Computed values

tetragonal F8Ga2RbTl [I-4] / r2SCAN / energy of formation: -2.76 eV per atom
orthorhombic Cl8LiNa4V [Cmmm] / r2SCAN+U / energy of formation: -1.91 eV per atom
La2Ni3ZnGa4 [P-4m2] / r2SCAN / energy of formation: -0.55 eV per atom
La2ScPt4Al3 [P-4m2] / r2SCAN / energy of formation: -1.18 eV per atom